Computed values

cubic CdNi3O4 (Pm-3m, no. 221)
functional: PW91
N(E) within ~0.2 eV of E_F: 0.380 states/eV per atom
spin polarization around the Fermi energy: -26.28 %
largest local spin magnetic moment μ_spin: 1.559 μ_B